First-principles data

Calculations on the (100) face of orthorhombic Sr₂HfS₄ (strontium hafnium sulfide) (Pbam) (18.2 Å thick film) with hybrid DFT (HSE06) yield a mean distance to the nearest neighbour of 2.640 Å, a distance between the film's outermost nuclei of 17.70 Å and a shortest distance between two atoms of 2.392 Å.